ZrTaGe2 in Pmmm
functional: PET-MAD-S 1.6 (machine-learned potential)
energy of formation: -0.30 eV/atom

NiSnTe2 in R-3m, No. 166
functional: DFT (r2SCAN)
remark: doubtful: it includes the strain energy of another functional's geometry
energy of formation: -0.07 eV/atom

TiSnCa2O6 in P4/mmm, No. 123
functional: MACE-MPA-0 (machine-learned potential)
energy of formation: -2.72 eV/atom

Pt3GeSi in Cmcm, No. 63
functional: MACE-MPA-0 (machine-learned potential)
energy of formation: -0.54 eV/atom

GeBi3InSe7 in P3m1, No. 156
functional: DFT (r2SCAN)
remark: doubtful: it includes the strain energy of another functional's geometry
energy of formation: -0.43 eV/atom

ZrSSe in P3m1, No. 156
functional: PET-OMat-S+D3(BJ) (machine-learned potential)
energy of formation: -1.51 eV/atom

SrGeN2 in P4/nmm, No. 129
functional: DFT-PBEsol
remark: doubtful: it includes the strain energy of another functional's geometry
energy of formation: -0.49 eV/atom

Ga2AsCl in Pmn21
functional: PET-MAD-S 1.6 (machine-learned potential)
energy of formation: -0.41 eV/atom

ZnSnPAs in Pmm2
functional: DFT-PBEsol
energy of formation: -0.11 eV/atom

ZnCdSiO4 in Imma, No. 74
functional: PBE+D3(BJ)
remark: doubtful: it includes the strain energy of another functional's geometry
energy of formation: -1.71 eV/atom

AlCr6SiC4 in P-6m2, No. 187
functional: DFT-PBEsol
energy of formation: -0.12 eV/atom

SbNbP2Cl2 in P-6m2, No. 187
functional: PBE+D3(BJ)
energy of formation: -0.09 eV/atom

beta-Ge3N4 in P63/m
functional: PET-MAD-S 1.6 (machine-learned potential)
energy of formation: -0.19 eV/atom
experimental value: Ge3N4 (phase not stated): formation enthalpy = -65.3 kJ/mol, or -0.0967 eV/atom (298 K)

TaHfSe4 in C2/m, No. 12
functional: DFT-PBE
remark: doubtful: it includes the strain energy of another functional's geometry
energy of formation: -1.08 eV/atom

beta-dichromium nitride in P-31m, No. 162
functional: r2SCAN+rVV10
remark: doubtful: it includes the strain energy of another functional's geometry
energy of formation: -0.32 eV/atom
experimental value: formation enthalpy = -30.8 kcal/mol (298.15 K, combustion calorimetry)

cubic SRO
functional: DFT-PBE
energy of formation: -1.78 eV/atom

NaLiGe2 in Imm2
functional: DFT-PBEsol
energy of formation: 0.10 eV/atom

SnAgLi2 in F-43m, No. 216
functional: DFT-PBE
remark: doubtful: it includes the strain energy of another functional's geometry
energy of formation: -0.36 eV/atom

Ti2PbCaO5S in Amm2, No. 38
functional: DFT (r2SCAN)
energy of formation: -2.69 eV/atom

Al4GaSc3O12 in R3, No. 146
functional: SevenNet-l3i5 (machine-learned potential)
energy of formation: -3.01 eV/atom

monoclinic AlGaO3 in C2/m
functional: MACE-MPA-0 (machine-learned potential)
energy of formation: -2.60 eV/atom

VZrF6 in I4/mmm, No. 139
functional: DFT-PBE
energy of formation: -3.49 eV/atom

Al2GaInO6 in R3, No. 146
functional: DFT-PBEsol
energy of formation: -2.43 eV/atom

Sr2ZrRuO6 in P4/mmm
functional: DFT-PBEsol
remark: doubtful: it includes the strain energy of another functional's geometry
energy of formation: -2.62 eV/atom